Task: estimate the DFT-PBEsol result for Pt2AlIn2 [Cm].
Answer: DOS within ~0.4 eV of EF 0.228 states/eV per atom and mixing enthalpy with respect to P-3m1 Pt2In3 and P-3m1 Pt2Al3 76.82 meV/atom

Task: estimate the BEEF-vdW result for Zr3Co2RhCu3Si6 [F222].
Answer: DOS within ~0.4 eV of EF 0.612 states/eV per atom

Q: What does rev-vdW-DF2 give for arsenic incorporated on the tellurium sublattice (next to 2 Re and 1 Sn) in Re3SnS4Te4 [R3m] (substituted fraction x = 1/16)?
A: The DOS within ~0.4 eV of EF is 0.411 states/eV per atom.

Task: estimate the SCAN+rVV10 result for a neutral hafnium-site vacancy in HfGa2 [Cmmm] (periodic cell with 36 atoms).
Answer: DOS within ~0.4 eV of EF 0.348 states/eV per atom